First-principles data

Calculations on the Au–C complex (Au_{Si}–C_{i}) in Si-I (charge -2, spin 1/2, about Cs symmetry, nucleus: C with 3 Si at 1.81 to 1.86 Å, part of the defect and with the most spin) with PBEsol on HSE06 geometries (remark: another electronic state than HSE06's) yield a carbon-13 contact hyperfine coupling of 2.27 MHz, a b(¹³C) (where A∥ = a + 2b) of 3.08 MHz and a spin density integrated over the atom's Voronoi cell of 0.036 electrons.

With LAK on r²SCAN geometries, we obtain for an In atom (bonded to 4 O and 1 H; to 5 O without the defect; 1.86 Å from the defect) at an O vacancy holding one H (charge +1; as H on metal; the missing O was bonded to 1 In and 2 Zn; nearest metals Zn at 1.8 Å, In at 2.2 Å, Zn at 2.9 Å, Ga at 3.1 Å and Ga at 3.2 Å) in amorphous InGaZnO4 with a low mass density of 5.24 g cm⁻³ (remark: such values missed their lab check, which had only other elements; a learned potential made the glass) a ¹¹⁵In quadrupole coupling C_Q (eQV_zz/h) of 324 MHz.

With r²SCAN with semicore states, we obtain for a Ga atom (bonded to 5 O at 1.85 to 2.05 Å) in amorphous 4:1:1 indium-gallium-zinc oxide (defect-free, quenched sample 4) (remark: such values missed their lab check; a learned potential made the glass; the sign means little, as η is near 1) a C_Q(⁷¹Ga) of 15.8 MHz.

Calculations on an In atom (bonded to 6 O at 2.12 to 2.28 Å; 6.6 Å into the amorphous In3GaZn2O8 from the interface) in a stack of a-Al2O3 on a-In3GaZn2O8 with r²SCAN ΔSCF on HSE06 geometries (remark: atoms' shifts narrowly missed their lab check; one small model of the interface) yield an In 3d BE shift (reference: mean peak position inside the amorphous In3GaZn2O8 film) of -0.33 eV.

Calculations on the gas-phase dissociative electron attachment e⁻ + Si(OH)2(OMe)2 → Si(OH)2(OMe)⁻ + OCH3 with ωB97M-V//ωB97X-D3(BJ) (remark: not checked against measurements) yield a thermochemical threshold at 0 K of 3.85 eV.

Calculations on Cu(111) with adsorbed AlCl3 with detailed balance with unit sticking on rev-vdW-DF2 (remark: this method missed its lab check on binding energies) yield a log10 of the desorption rate constant in s⁻¹ at 200 °C of 2.8, a log10 of the desorption rate constant in s⁻¹ at 300 °C of 5.0 and a log10 of the desorption rate constant in s⁻¹ at 400 °C of 6.5.

Calculations on Hf substituting for Ta in amorphous TaN (mean over sites) with RPBE on r²SCAN geometries (remark: not checked against measurements; a learned potential made the glass) yield a substitution energy with bulk Hf and bulk Ta as reference states of -0.90 eV.

Calculations on the Ti–O complex (Ti_{In}–O_{i}) in bixbyite In2O3 (in its lowest form at each charge) with HSE06 (remark: not checked against measurements) yield a ΔEf (q = +1, EF = E_VBM) at a hydrostatic volume change ΔV/V0 = -1.5% of -8 meV, a ΔEf (q = +1, EF = E_VBM) at a hydrostatic volume change ΔV/V0 = +1.5% of 8 meV, an E_f(ε) − E_f(0) for charge state q = +1 with EF at the VBM, biaxial strain ε = -2% in the (001) plane, most favorable orientation of -28 meV, an E_f(ε) − E_f(0) for charge state q = +1 with EF at the VBM, biaxial strain ε = +2% in the (001) plane, most favorable orientation of 3 meV, a change in defect formation energy at -1% strain under uniaxial stress along [110] for charge state +1, most favorable orientation, Fermi level at the VBM of -15 meV and a change in defect formation energy at +1% strain under uniaxial stress along [110] for charge state +1, most favorable orientation, Fermi level at the VBM of -15 meV.

With PBEsol (partly with r²SCAN force constants) + T-matrix and Boltzmann transport, we obtain for H on N's site in beta-Si3N4 (P63/m) (2c (on the threefold axis) N site, charge +2, no free-carrier scattering, 1e20 defects/cm³) (remark: the same calculation in r2SCAN missed its lab check on dopants that give free carriers; the defect's scattering is probably a little low; this method makes the pure crystal's conductivity far too high; rough, as a distortion around the defect is nearly unstable) a mean phonon-defect scattering rate at 2 THz (force-constant perturbation only) of 1.4 ns⁻¹, a mean phonon-defect scattering rate at 3 THz (force-constant perturbation only) of 22 ns⁻¹, a mean phonon-defect scattering rate at 4 THz (force-constant perturbation only) of 59 ns⁻¹, a mean phonon-defect scattering rate at 6 THz (force-constant perturbation only) of 160 ns⁻¹, a mean phonon-defect scattering rate at 8 THz (force-constant perturbation only) of 120 ns⁻¹ and a mean phonon-defect scattering rate at 12 THz (force-constant perturbation only) of 120 ns⁻¹.

Calculations on SiN_ads → N_ads + Si_ads on θ-CuAl2(001), Al-terminated with rev-vdW-DF2 (remark: not checked against measurements) yield a reaction energy for separately adsorbed reactants and products of -0.86 eV.

Calculations on gaseous ZnEt(tBu)⁺ (doublet, cation of: (tert-butyl)(ethyl)zinc) with ωB97X-D3(BJ) yield a net Hirshfeld charge on the Zn atom of 0.59 e, a q_Hirshfeld(Et) of 0.02 e, a tBu group charge (Hirshfeld) of 0.39 e, a Hirshfeld spin density on Zn of 0.10, a Hirshfeld spin population on the ethyl ligand of 0.18 and a Hirshfeld spin population on the tert-butyl ligand of 0.73.

With PBEsol on r²SCAN geometries, we obtain for Ge on W's site in amorphous WN (mean over sites) (remark: not checked against measurements; a learned potential made the glass; some hops don't start from their lowest state; only 1 site gave a value; sites were chosen for an easy hop of the host's atom) a vacancy-mechanism activation energy referenced to W self-diffusion, ΔEm − Eb with Eb positive for attraction of -1.36 eV.

With PBEsol, we obtain for LuCoGa5 (P4/mmm) (r2SCAN structure) a product of bulk resistivity and electron mean free path for current along a, with constant mean free path of 13.4 ×10⁻¹⁶ Ω m², a resistivity–mean free path product for transport along c, constant-λ approximation of 23.7 ×10⁻¹⁶ Ω m² and a ρλ (constant λ, from direction-averaged σ) of 15.7 ×10⁻¹⁶ Ω m².

With r²SCAN+rVV10//rev-vdW-DF2, we obtain for AlH(CH3)2Cl* → AlH(CH3)2* + Cl* on Al/Ni-terminated NiAl(110) (remark: the same calculation in rev-vdW-DF2 missed its lab check) a transition-state energy relative to the adsorbed reactant of 0.32 eV.

With transition-state theory on r²SCAN+rVV10, we obtain for the reaction O-Hf(C5H5)(OH)2* + H2O → O-Hf(OH)3* + CpH (co-reactant's ligand exchange; following O-H* + HfCp(NMe2)3 → O-Hf(C5H5)(NMe2)2* + HNMe2 and then O-Hf(C5H5)(NMe2)2* + H2O → O-Hf(C5H5)(NMe2)(OH)* + HNMe2 and then O-Hf(C5H5)(NMe2)(OH)* + H2O → O-Hf(C5H5)(OH)2* + HNMe2; the grafted Hf is bonded to one O of the surface) on α-cristobalite SiO2(101) with 4.9 single Si-OH groups per nm² (1.63 nm² cell) (remark: this method missed its lab check on barriers; a higher saddle may lie on the way) a log10 of the surface reaction rate constant in s⁻¹, starting from the adsorbed state, at 300 °C of 3.2 and a log10 of the surface reaction rate constant in s⁻¹, starting from the adsorbed state, at 400 °C of 4.7.

Calculations on an In atom (with a share of the trapped electrons; neighbours O at 2.14, 2.20, 2.25, 2.26 and 2.27 Å; nearest metal Ga at 2.81 Å; 2.0 Å from the defect) at an O vacancy holding one H (charge -1; as H on metal; the missing O was bonded to 1 In, 2 Ga and 1 Zn; nearest metals Ga at 1.8 Å, In at 2.0 Å, In at 2.2 Å, Zn at 2.5 Å and In at 3.2 Å) in amorphous In-Ga-Zn oxide (In:Ga:Zn = 1:2:1) with LAK ΔSCF on r²SCAN geometries (remark: not checked against measurements; a learned potential made the glass; the structure isn't a minimum in HSE06; metals trap two of the electrons, and in HSE06 such forms are almost never as stable as charge +1; without the cell's charged background, about 0.2 eV higher per unit of positive charge) yield a core-electron binding energy shift ΔCEBE of In 3d from the In mean in the defect-free film of -0.51 eV.

With PBE0-D3(BJ)//ωB97X-D3(BJ), we obtain for the loss of F⁻ from MoF2 on gas-phase electron attachment to leave neutral MoF (remark: not checked against measurements) a thermochemical threshold at 0 K of 1.90 eV.

With CCSD(T)//ωB97X-D3(BJ), we obtain for gaseous ClO2F (name: fluorodioxochlorine) (remark: not checked against measurements) a vertical ionisation energy (VIE) of 12.94 eV, an IE_ad (cation made up of loosely associated fragments) of 12.34 eV, a vertical electron affinity (VEA) of 0.12 eV, an adiabatic electron affinity (anion strongly elongated) of 2.26 eV and a vertical electron detachment energy of the strongly stretched anion of 4.02 eV.

With ωB97M-V/SMD//B3LYP-D4, we obtain for the aqueous cleavage of the Si-O bond of Si(OH)F2-OSiH3 (a cluster model of SiO2) by HCl (3 further explicit waters, etchant at 1 mol/L, its parts already together, associative path) (remark: this method missed its lab check) an overall free-energy barrier ΔG‡ (25 °C, largest climb from the reactants or any earlier minimum) of 82.1 kJ mol⁻¹ and a log10(k_Eyring/s⁻¹) per bond at 25 °C with 1 mol/L pre-associated etchant of -1.6.

Calculations on the gas-phase reaction ZrCl4 → ZrCl3 + Cl with a collision-limit estimate on r²SCAN-D4//PBE0-D3(BJ) with Lindemann falloff (remark: not checked against measurements) yield a decadic logarithm of the maximum rate coefficient in s⁻¹ at 300 °C in 100 Pa of N2 of -26.8.

With B2GP-PLYP-D3(BJ)//ωB97X-D3(BJ), we obtain for the gas-phase dissociative ionization e⁻ + Pt(CO)2(NCMe) → Pt(CO)2⁺ + MeCN + 2 e⁻ (NCMe: acetonitrile) (remark: not checked against measurements) a thermochemical threshold at 0 K of 9.63 eV.

Calculations on the gas-phase dissociative ionization e⁻ + Ni(CO)3(NMe3) → Ni(CO)2(NMe3)⁺ + CO + 2 e⁻ with ωB97M-V//ωB97X-D3(BJ) (remark: not checked against measurements; far from the other functionals; the double hybrid and the other functionals disagree) yield a thermochemical threshold at 0 K of 7.15 eV.

With transition-state theory on r²SCAN+rVV10, we obtain for the reaction SiH3Me → SiH2Me* + H* (SiH3Me = methylsilane) on amorphous HfO2 with 6.7 OH per nm² (1.19 nm² cell, gas at 10 Pa) (remark: this method missed its lab check on sticking probabilities; one patch of a glass that a learned potential made; the product can fall back, so it assumes a further step that takes 1 s; the product is barely a minimum; with estimated vibrations) a log10 of the net rate per site in s⁻¹ at 150 °C, for this reaction in the absence of competing ones of -16.0, a log10 of the net rate per site in s⁻¹ at 250 °C, for this reaction in the absence of competing ones of -15.6, a log10 of the net rate per site in s⁻¹ at 350 °C, for this reaction in the absence of competing ones of -15.3 and a log10 of the net rate per site in s⁻¹ at 450 °C, for this reaction in the absence of competing ones of -15.1.

With harmonic transition-state theory on rev-vdW-DF2, we obtain for conversion of surface-bound cyclo[C(CHCH2)CHCHCHCH] to cyclo[C(CHCH)CHCHCHCH] by O adatoms, with OH* as co-product, on Rh(111) (remark: this method missed its lab check on barriers) a log₁₀(k1/s⁻¹), forward step, per site with θ = 1 for each adsorbed reactant, T = 200 °C of -0.8, a log₁₀(k1/s⁻¹), forward step, per site with θ = 1 for each adsorbed reactant, T = 300 °C of 1.7, a log₁₀(k1/s⁻¹), forward step, per site with θ = 1 for each adsorbed reactant, T = 400 °C of 3.4 and a log₁₀(k_−1/s⁻¹), reverse step, per site with θ = 1 for each reacting adsorbate, T = 300 °C of 3.4.

Calculations on gaseous PtI2 (name: platinum diiodide) with B2GP-PLYP-D3(BJ)//ωB97X-D3(BJ) (remark: not checked against measurements; the ion may have a lower form) yield an IE_ad of 9.04 eV.

Calculations on the sublimation of solid CdI2 to gaseous CdI2 (layered structure, space group P-3m1, 1 formula unit per primitive cell) with PBE0-D4//rev-vdW-DF2 (remark: the same calculation in rev-vdW-DF2 missed its lab check on differences between like compounds) yield a vibrationless sublimation energy Δ_subE at 0 K of 161.2 kJ mol⁻¹, a subl. enthalpy (298 K) of 157.6 kJ mol⁻¹ and a ΔE_disp (D4 part of the static sublimation energy) of 87.8 kJ mol⁻¹.

Calculations on a Zn atom (bonded to 4 O; 3.13 Å from the defect) at interstitial H (charge -1; as H on metal; nearest metals Zn at 1.6 Å, Zn at 1.7 Å, Zn at 2.7 Å, Zn at 3.0 Å and Zn at 3.0 Å) in amorphous 1:3:6 indium-gallium-zinc oxide with HSE06 on r²SCAN geometries (remark: such values missed their lab check; a learned potential made the glass; usually not the lowest form at this charge) yield a ⁶⁷Zn quadrupole coupling C_Q (eQV_zz/h) of 12.7 MHz.

With scalar-relativistic r²SCAN, we obtain for the vanadium–iodine neutral-atom pair in isolation (lowest electronic state found, relative to the separate atoms) (remark: not checked against measurements; r2SCAN's free V atom has a configuration that isn't the lowest in CCSD(T)) an interatomic potential energy U(r) at r = 1.6 Å of 14.28 eV, an interatomic potential energy U(r) at r = 1.8 Å of 4.452 eV, an interatomic potential energy U(r) at r = 2 Å of -0.258 eV and an interatomic potential energy U(r) at r = 2.2 Å of -2.378 eV.

Calculations on the etch reaction ZrF4(s) + HCOOH(g) → ZrF3(HCOO)(g) + HF(g) of ZrF4 bulk phase (C2/c) with rev-vdW-DF2//r²SCAN+rVV10 (remark: only r2SCAN+rVV10 has a lab check's verdict) yield a ΔE_rxn per atom removed (overall reaction) of 2.18 eV.

With HSE06, we obtain for vanadium (V, which isn't a vacancy) on Ti's site in anatase TiO2 (I41/amd) (remark: this method missed its lab check) a maximum stable charge state of 1 e and a minimum stable charge q_min of -1 e.

With harmonic transition-state theory on RPBE//rev-vdW-DF2, we obtain for the reaction MoOCl4* → MoOCl3* + Cl* on Mo(110) precovered with 10.7 Si per nm² (1.12 nm² cell) (remark: the surface itself rearranges; an adsorbed state may be short-lived; it may split as it lands; a ligand has nearly left the adsorbed molecule; may be too fast, as any rise to the separated fragments isn't counted) a decadic logarithm of the forward rate coefficient in s⁻¹ at 200 °C of 9.2, a decadic logarithm of the forward rate coefficient in s⁻¹ at 300 °C of 9.7 and a decadic logarithm of the forward rate coefficient in s⁻¹ at 400 °C of 10.1.

Calculations on gaseous SiMe(OH)⁺ (doublet, cation of: hydroxo(methyl)silicon) with ωB97X-D3(BJ) yield an energy of zero-point vibrations of 1.358 eV, a lowest vibrational frequency in the harmonic approximation of 55 cm-1 and a maximum harmonic vibrational wavenumber of 3847 cm-1.